With r2SCAN, we obtain for an O atom (bonded to 2 In and 1 Ga; 3.46 Å from the defect) at interstitial H (charge +1; as a hydroxyl; nearest metals Zn at 2.5 Å, Ga at 2.6 Å, In at 2.6 Å, In at 2.7 Å and In at 2.7 Å) in a-In–Ga–Zn–O with cation ratio In:Ga:Zn = 2:3:1 (remark: not checked against measurements; a learned potential made the glass; without the cell's charged background, about 0.2 eV higher per unit of positive charge; with the core hole its sign may differ) an initial-state oxygen 1s core-electron binding energy minus its mean value in the film without defects of 0.11 eV and an initial-state contribution to the O 1s binding energy shift, referenced to the same atom with no defect present of 0.10 eV.